Calculations on gaseous SbFBr2 (name: dibromofluoroantimony) with ωB97M-V without VV10//ωB97X-D3(BJ) yield a molecular dipole moment of 2.65 D. Calculations on Ti at the Σ7 twist grain boundary on the (111) plane of fcc Cu (1 solute atom per 1.16 nm²) with GGA-PBEsol (remark: only its sign in r2SCAN was checked against measurements) yield a Δ(2γ_int) per solute atom in the Rice-Wang model, solute in the as-cleaved position (negative = embrittling) of 0.43 eV. Calculations on an O vacancy in a stack of orthorhombic Hf0.5Zr0.5O2 between W(001) electrodes (interface 1, 4.1 Å between the site and the outermost electrode plane, in o-phase Hf0.5Zr0.5O2, nearest neighbours 1 Hf and 2 Zr, 7.5·10¹³ cm⁻²) with LAK (remark: one site in one model) yield a Bader electrons gained by the electrode from the defect of -0.01. Calculations on a Ti atom (bonded to 1 H at 1.71 Å and 6 N at 2.11 to 2.17 Å; bonded to the added H; 2.1 Å into the electrode from the electrode's outer plane) at interstitial H (3.1 Å into the electrode from the electrode's outer plane) in a stack of monoclinic HfO2(010) between TiN(001) electrodes with PBEsol ΔSCF on r2SCAN geometries (remark: atoms' shifts narrowly missed their lab check; one small model of the interface; the stack has a lower, rebuilt form) yield a Ti 2p core-level shift relative to the same atom in the defect-free structure of -0.03 eV, an initial-state part of the defect-induced Ti 2p BE shift (same atom, with vs. without the defect) of -0.07 eV and a Ti 2p chemical shift due to final-state effects, relative to the same atom in the defect-free system of 0.04 eV. Calculations on an O atom (bonded to 1 In and 3 Zn; 4.00 Å from the defect) at an O vacancy holding two H (charge +2; as one H on metal and a hydroxyl; the missing O was bonded to 2 Ga and 1 Zn; nearest metals Ga at 1.8 Å, Zn at 1.9 Å, Ga at 2.0 Å, Ga at 3.2 Å and Ga at 3.4 Å) in amorphous 1:1:4 indium-gallium-zinc oxide with r²SCAN (remark: such values missed their lab check; a learned potential made the glass) yield a ¹⁷O quadrupolar coupling constant C_Q of 1.82 MHz and a ηQ of 0.81. Calculations on the reaction Si-O + H2O → Si-OH + H-O of one molecule with one Si-O bond in glassy Al2SiO5 (bond with min. ETS among those tested) with r2SCAN on r2SCAN+rVV10 geometries (remark: barely checked against measurements; a learned potential made the glass; probably about 0.2 eV too low, to judge by coupled cluster on molecules; the search is unsure in glasses with a metal; the attacked bond doesn't fully break; includes the molecule's move from another atom, where it may react more easily) yield an activation energy Ea from the lowest-energy pre-reaction state at the bond of 0.31 eV. Calculations on the etch step *OH + *OH → *O + H2O(g) (H2O forming from OH and a neighbouring OH; once the site has reacted with 2 HF) on bare amorphous InGaZnO4 (1.16 nm² cell) with r2SCAN+rVV10 (remark: one patch of a glass that a learned potential made; the saddle covers only a later part of the step) yield an O-H separation at the saddle point (bond formed in the reaction) of 1.13 Å, an interatomic O-H distance in the activated complex (bond cleaved by the reaction) of 1.33 Å, an interatomic O-In distance in the activated complex (bond cleaved by the reaction) of 2.13 Å, an interatomic O-Ga distance in the activated complex (bond cleaved by the reaction) of 3.18 Å and a lower bound on the imaginary-mode wavenumber of the transition state of 96 1/cm. With GGA-PBEsol, we obtain for wurtzite GaN alloyed with Sc at 33.3% of the cation sites ((0001) thin film under -1% biaxial strain, one quasirandom Ga32Sc16N48 supercell, monodomain state) (remark: not checked against measurements) an e33 of 1.36 C m⁻², an e31 of -0.58 C m⁻², an e15 of -0.31 C m⁻² and a clamped-film piezoelectric coefficient e31,f of -1.27 C m⁻². Calculations on a Zn atom (bonded to 5 O; 2.51 Å from the defect) at interstitial H (charge -1; as a hydroxyl; nearest metals Zn at 2.5 Å, In at 2.6 Å, In at 2.6 Å, Zn at 2.9 Å and Ga at 3.0 Å) in amorphous 2:2:1 indium-gallium-zinc oxide with LAK on r2SCAN geometries (remark: such values missed their lab check; a learned potential made the glass; metals trap two of the electrons, and in HSE06 such forms are almost never as stable as charge +1; includes a lasting rearrangement of the glass) yield a ⁶⁷Zn C_Q of 12.6 MHz. Calculations on gaseous BCl(OH2) (name: aquachloroboron) with ωB97M-V//ωB97X-D3(BJ) (remark: the ion is at best metastable) yield a B 2p contribution to the orbital occupied by the extra electron at the optimized anion geometry of 82 %, a Cl 3p contribution to the orbital occupied by the extra electron at the optimized anion geometry of 9 %, an excess-electron orbital weight outside the occupied free-atom shells (relaxed anion) of 5 % and an RMS orbital radius of the additional electron in the relaxed negative ion of 1.9 Å. Calculations on La on Hf's site next to a vacancy of O in monoclinic HfO2 (space group P21/c) (on the O site with 3 Hf neighbours at a mean 2.08 Å, net spin 0 μB at charge +1 and 1 μB at charge 0) with DD-r2SCAN (remark: such values missed their lab check) yield a Franck–Condon shift dFC in charge state +1, from the geometry of charge state 0 of 1.27 eV, a Huang-Rhys parameter for charge state +1, from the relaxed geometry of charge state 0 of 41, an effective phonon energy at charge +1, +1/0 configuration coordinate of 26 meV, a Franck–Condon shift dFC in charge state 0, from the geometry of charge state +1 of 1.32 eV, a Huang-Rhys parameter for charge state 0, from the relaxed geometry of charge state +1 of 39 and an effective phonon energy at charge 0, +1/0 configuration coordinate of 29 meV. Calculations on TiN (space group Fm-3m) ((111) biaxial tension, equal in-plane strains, zero out-of-plane normal stress) with r²SCAN (remark: past the first instability in r2SCAN) yield an average biaxial true stress at 10% equibiaxial strain of 43.5 GPa, an average biaxial true stress at 12% equibiaxial strain of 48.7 GPa, an average biaxial true stress at 14% equibiaxial strain of 52.7 GPa, an average biaxial true stress at 16% equibiaxial strain of 55.6 GPa, an average biaxial true stress at 18% equibiaxial strain of 56.9 GPa and an average biaxial true stress at 19% equibiaxial strain of 56.5 GPa.